[HSE06] Au3AgCu2 in P4/mmm: theoretical band-gap energy = 0.00 eV
[DD-r2SCANH] orthorhombic CdMg2SeTe2 in C222: theoretical band-gap energy = 2.05 eV
[BEEF-vdW] TlO in I4/mmm, on the lattice of InO: theoretical band-gap energy = 0.00 eV
[HSE06] orthorhombic Mg3ZnO4 in Pmmm, ε_biax = +2.4% in the (001) plane, all other strains zero: theoretical band-gap energy = 4.54 eV
[DD-RSH-CAM+SOC] Lu2C3N6 in C2/m: theoretical band-gap energy = 4.55 eV
[GW (G0W0@HSE06)] orthorhombic Zn3STe2 in Imm2: theoretical band-gap energy = 2.51 eV
[M06-SX] triclinic PbBiVO5 in P-1, -1.5% axial strain in the [001] direction: theoretical band-gap energy = 4.40 eV
[HSE06] monoclinic BeZn3Se4 in Pm, (010) biaxial strain, ε = +1.6%: theoretical band-gap energy = 2.70 eV